r²SCAN predicts that Co₅Ni [P4/mmm, #123] has an electronic density of states near the Fermi level (within about 0.2 eV) of 0.747 states/eV per atom, a spin polarisation of the electronic states near the Fermi level of -65.05 % and a largest local magnetic moment (spin contribution) of 1.984 Bohr magnetons.